Computed values

At the DFT-r2SCAN level, RhSi2 (Fm-3m) shows a compression modulus of 173 GPa.